Calculated properties

formula	system	functional	remark	average ICOHP of the Br-Al bonds for added Br coordinated to 2 Al [eV]	ICOBI-derived mean bond order of Br–Al bonds formed by added Br having 2 Al in the first coordination shell
α-Al$_2$O$_3$(1$\bar{1}$02) (initially bare) after replacement of 1.6 O/nm² with 2 Br per O	lateral cell area of 1.22 nm²	r2SCAN+rVV10	a rebuilt layer, which a real surface needn't reach; from a provisional projection	-4.08	0.54